the gas-phase dissociative ionization e⁻ + SiF(NHMe) → Si(NHMe) + F⁺ + 2 e⁻ was studied in CCSD(T)//ωB97X-D3(BJ) (remark: not checked against measurements), where its thermodynamic threshold (T = 0 K) equals 23.64 eV. a single Li adatom on free-standing pristine monolayer 1H-MoS2 under 4% biaxial tensile strain (where it lands) was studied in r2SCAN+rVV10, where its net atomic charge of Li from Bader analysis equals 0.91 e, its shortest Li–S interatomic distance equals 2.41 Å and its shortest Li–Mo interatomic distance equals 2.97 Å.